Simulation summary

LiLa2AuO2Te2 (P-4m2, #115); HISS; elastic modulus C13: 44.69 GPa; elastic modulus C33: 81.61 GPa; elastic modulus C44: 27.68 GPa; VRH Poisson's ratio: 0.289; polycrystalline longitudinal sound velocity: 3.872 km s⁻¹; transverse elastic wave velocity in the polycrystal: 2.109 km s⁻¹
LaPd2Au (P4/mmm); HSE06 hybrid DFT; elastic modulus C13: 79.03 GPa; elastic modulus C33: 152.8 GPa; elastic modulus C44: 12.46 GPa; VRH Poisson's ratio: 0.398; polycrystalline longitudinal sound velocity: 3.449 km s⁻¹; transverse elastic wave velocity in the polycrystal: 1.420 km s⁻¹
Al3Ga3P4As2 (P3m1, #156); DFT (PBEsol); elastic modulus C13: 40.48 GPa; elastic modulus C33: 161.0 GPa; elastic modulus C44: 40.69 GPa; VRH Poisson's ratio: 0.258; calculated Vickers hardness (empirical relation): 7.002 GPa; polycrystalline longitudinal sound velocity: 6.201 km s⁻¹
MoFe2AlN (P4/mmm, #123); DFT (PBEsol); elastic modulus C13: 100.4 GPa; elastic modulus C33: 547.3 GPa; elastic modulus C44: 100.9 GPa; largest on-site spin moment: 1.756 μB; VRH Poisson's ratio: 0.267; polycrystalline longitudinal sound velocity: 7.257 km s⁻¹
SrTaNO2 (P4mm, #99); DFT (PBEsol); elastic modulus C13: 107.0 GPa; elastic modulus C33: 159.5 GPa; elastic modulus C44: 90.79 GPa; VRH Poisson's ratio: 0.258; polycrystalline longitudinal sound velocity: 5.971 km s⁻¹; transverse elastic wave velocity in the polycrystal: 3.410 km s⁻¹
AlZr2Sn (I4/mmm, #139); HSE06 hybrid DFT; elastic modulus C13: 77.69 GPa; elastic modulus C33: 177.0 GPa; elastic modulus C44: 84.86 GPa; VRH Poisson's ratio: 0.359
ordered Ga0.2Al0.8Sb (I-4m2, #119); DFT (PBEsol); elastic modulus C13: 39.78 GPa; elastic modulus C33: 79.55 GPa; elastic modulus C44: 37.25 GPa; VRH Poisson's ratio: 0.267; calculated Vickers hardness (empirical relation): 4.452 GPa; polycrystalline longitudinal sound velocity: 4.542 km s⁻¹
LiTlO2 (P3m1); DFT (PBEsol); elastic modulus C13: 50.02 GPa; elastic modulus C33: 133.2 GPa; elastic modulus C44: 16.23 GPa; VRH Poisson's ratio: 0.358; polycrystalline longitudinal sound velocity: 4.022 km s⁻¹; transverse elastic wave velocity in the polycrystal: 1.892 km s⁻¹
Zn2Al2S2Se3 (P-3m1, #164); rVV10; elastic modulus C13: 16.59 GPa; elastic modulus C33: 62.71 GPa; elastic modulus C44: 12.16 GPa; VRH Poisson's ratio: 0.287
CsKZn2P2 (P-3m1, #164); DFT (PBEsol); elastic modulus C13: 10.48 GPa; elastic modulus C33: 56.58 GPa; elastic modulus C44: 17.24 GPa; VRH Poisson's ratio: 0.218; polycrystalline longitudinal sound velocity: 4.397 km s⁻¹; transverse elastic wave velocity in the polycrystal: 2.639 km s⁻¹
HfTaNb (I4mm, #107); DFT (PBEsol); elastic modulus C13: 115.9 GPa; elastic modulus C33: 221.2 GPa; elastic modulus C44: 38.57 GPa; free-carrier plasma energy averaged over all directions: 5.802 eV; intraband plasma energy for polarisation parallel to the basal plane: 6.314 eV; ħω_p,c: 4.611 eV
Ir2ZnGa (P4/mmm, #123); DFT (PBEsol); elastic modulus C13: 183.7 GPa; elastic modulus C33: 357.3 GPa; elastic modulus C44: 119.5 GPa; free-carrier plasma energy averaged over all directions: 6.708 eV; intraband plasma energy for polarisation parallel to the basal plane: 6.793 eV; ħω_p,c: 6.534 eV
CdSb2PbO6 (R3, #146); DFT (PBEsol); elastic modulus C13: 7.97 GPa; elastic modulus C33: 39.23 GPa; elastic modulus C44: 10.74 GPa; VRH Poisson's ratio: 0.339; polycrystalline longitudinal sound velocity: 2.862 km s⁻¹; transverse elastic wave velocity in the polycrystal: 1.414 km s⁻¹
CaGeTe2 (P4/mmm, #123); DFT (PBEsol); elastic modulus C13: 10.72 GPa; elastic modulus C33: 123.3 GPa; elastic modulus C44: 15.02 GPa; VRH Poisson's ratio: 0.252; polycrystalline longitudinal sound velocity: 3.997 km s⁻¹; transverse elastic wave velocity in the polycrystal: 2.303 km s⁻¹
MgSc2N (R-3m, #166); DFT (PBEsol); elastic modulus C13: 23.83 GPa; elastic modulus C33: 148.9 GPa; elastic modulus C44: 36.63 GPa; free-carrier plasma energy averaged over all directions: 2.951 eV; intraband plasma energy for polarisation parallel to the basal plane: 3.345 eV; ħω_p,c: 1.939 eV
Cs4BeAs2 (R-3m); DFT (PBEsol); elastic modulus C13: 5.81 GPa; elastic modulus C33: 33.21 GPa; elastic modulus C44: 4.73 GPa; VRH Poisson's ratio: 0.300; polycrystalline longitudinal sound velocity: 2.396 km s⁻¹; transverse elastic wave velocity in the polycrystal: 1.280 km s⁻¹